Calculated properties

Crystal & Symmetry & System & Theory & Remark & γ$_{surf}$ [J/m²] & measured \\
\hline
Hf2Ti3Co8In3 & Pm-3m & (221) surface & r2SCAN & - & 2.3 & - \\
tetragonal K$_{2}$HgTe$_{2}$ & I$\bar{4}$2d & (100) surface & r²SCAN+rVV10 & - & 0.3 & - \\
tetragonal CaNi$_{4}$P$_{2}$ & P4$_{2}$/mnm & (201) surface, nonmagnetic calculation & r2SCAN & - & 1.5 & - \\
YCoSi & P63/mmc & (20-23) surface & r2SCAN & - & 1.4 & - \\
trigonal MnIr$_{2}$ & P$\bar{3}$m1 & (01$\bar{1}$1) surface & r2SCAN & - & 2.2 & - \\
orthorhombic Nb$_{5}$MoBiSb & Pmm2 & (101) surface & r2SCAN & - & 2.0 & - \\
rhombohedral Mg$_{3}$MoO$_{6}$ & R3 & (0001) surface & r2SCAN & - & 1.0 & - \\
tetragonal Sr$_{4}$MgPdSi$_{2}$ & I4/mcm & (110) surface & r2SCAN & - & 0.7 & - \\
hexagonal MnIrGa & P6$_{3}$/mmc & (10$\bar{1}$2) surface & r2SCAN & - & 1.5 & - \\
tetragonal Tl$_{9}$BiTe$_{6}$ & I4/m & (100) surface & r²SCAN+rVV10 & - & 0.3 & - \\
β-Ge3N4 & P63/m & (10-10) surface & r2SCAN & may be polar & 1.8 & - \\
tetragonal Nb$_{4}$BeSi & P4/mcc & (221) surface & r2SCAN & - & 2.8 & - \\
trigonal Li$_{2}$Fe$_{2}$Ru$_{2}$O$_{9}$ & P3c1 & (10$\bar{1}$4) surface & r2SCAN & - & 1.4 & - \\
rhombohedral Ac$_{4}$AgGeP$_{3}$ & R3m & (10$\bar{1}$1) surface & r²SCAN+rVV10 & - & 0.7 & - \\
tetragonal FePd$_{2}$Au & P4/mmm & (221) surface & r2SCAN & - & 1.6 & - \\
Zr2Mn2YLi3N6 & Pc, no. 7 & (100) surface plane & r2SCAN & may be polar & 0.6 & - \\
orthorhombic TlCu$_{3}$Ti$_{2}$Te$_{5}$ & Cmcm & (021) surface & r2SCAN & - & 0.1 & - \\
ScTi2C2N & I4/mmm & (110) surface & r2SCAN & - & 1.6 & - \\
NbO(PO4) & I-4m2 & (332) surface & r2SCAN & perhaps lowered by a distortion & 1.3 & - \\
α-Ta$_{3}$P & - & (120) surface & r2SCAN & - & 2.6 & - \\
tetragonal CoBe$_{3}$O & P$\bar{4}$m2 & (201) surface, nonmagnetic calculation & PBEsol & perhaps lowered by a distortion & 2.3 & - \\
cubic Gd$_{2}$Hf$_{2}$O$_{7}$ & Fd$\bar{3}$m & (110) surface & r2SCAN & - & 1.5 & - \\
R8 Ge & R$\bar{3}$ & (40$\bar{4}$1) surface & r2SCAN & - & 0.8 & Ge (Fd-3m): surface energy 1.06 J/m² ({111} implied) \\
tetragonal Cu$_{4}$AlTe$_{5}$ & I$\bar{4}$ & (231) surface & r²SCAN+rVV10 & - & 0.5 & - \\